Simulation summary

1. H-covered Ge(100)-p(2×1) with all dimers doubly occupied (one H per dimer Ge), surface Ge atom (bonded to 3 Ge, and to O of the adsorbate; level with the adsorbate-free surface's top heavy atom) beside reacted atomic O (turned into OH (with H from the slab, on Ge)), surface concentration Γ = 0.78 nm⁻²: r2SCAN ΔSCF on r2SCAN+rVV10 geometries (remark: a 3p hole stands in for the 3d one; other products may be lower) BE(Ge 3d5/2) relative to E_vac of the surface prior to adsorption (single-line experimental calibration) 34.17 eV, Ge 3d5/2 BE shift from the substrate signal 0.52 eV, Ge 3d5/2 BE shift from the substrate line (initial-state part only) 0.23 eV, screening component of the substrate-referenced germanium 3d5/2 binding-energy shift 0.29 eV